Calculated properties

r²SCAN gives an O atom (bonded to 4 In; 2.70 Å from the defect) at interstitial H (charge -1; as H on metal; nearest metals In at 1.7 Å, In at 2.0 Å, In at 3.0 Å, In at 3.3 Å and In at 3.4 Å) in amorphous In-Ga-O with In:Ga = 3:1 (remark: such values missed their lab check; a learned potential made the glass; usually not the lowest form at this charge) an electric quadrupole coupling constant C_Q of the O-17 nucleus of -3.11 MHz and an asymmetry ηQ of the quadrupole coupling tensor of 0.57.

r²SCAN with semicore states predicts that an O atom (bonded to 1 In and 2 Zn at 1.85 to 2.02 Å) in amorphous In-Zn oxide (In:Zn = 1:1) (defect-free, quenched sample 6) (remark: such values missed their lab check; a learned potential made the glass) has an electric quadrupole coupling constant C_Q of the O-17 nucleus of 4.89 MHz.

HSE06 on r²SCAN geometries predicts that an O atom (neighbours Ga at 1.93 Å (which has 4 O), Zn at 1.97 Å (4 O), Ga at 2.00 Å (4 O), In at 2.21 Å (5 O); 2.47 Å from the defect) at an O vacancy (charge +2; the missing O was bonded to 2 In, 1 Ga and 1 Zn; nearest metals Ga at 2.0 Å, In at 2.1 Å, Zn at 2.2 Å, In at 2.2 Å and In at 3.4 Å) in amorphous In-Ga-Zn oxide (In:Ga:Zn = 3:2:1) (remark: such values missed their lab check; a learned potential made the glass) has an electric quadrupole coupling constant C_Q of the O-17 nucleus of 1.92 MHz and an asymmetry ηQ of the quadrupole coupling tensor of 0.69.

r²SCAN gives an O atom (bonded to 2 In and 1 Ga; 2.54 Å from the defect) at an O vacancy holding one H (charge +1; as H on metal; the missing O was bonded to 1 In and 2 Ga; nearest metals In at 1.6 Å, Ga at 1.9 Å, Ga at 3.2 Å, In at 3.2 Å and Ga at 3.3 Å) in amorphous In-Ga-O with In:Ga = 2:1 (remark: such values missed their lab check; a learned potential made the glass; includes a lasting rearrangement of the glass) an electric quadrupole coupling constant C_Q of the O-17 nucleus of 5.50 MHz and an asymmetry ηQ of the quadrupole coupling tensor of 0.40.